Within DFT-r2SCAN, hexagonal Sc$_{3}$AgGa$_{5}$ (P$\bar{6}$2m) is found to have an average QTAIM atomic volume of Sc of 12.1 Å³, an average QTAIM atomic volume of Ag of 21.5 Å³ and an average QTAIM atomic volume of Ga of 20.4 Å³.
trigonal TiNb$_{3}$Al$_{2}$C$_{2}$ (P3m1) was studied in DFT-r2SCAN, where its ρλ product along the least favorable axis equals 47.7 ×10⁻¹⁶ Ω m².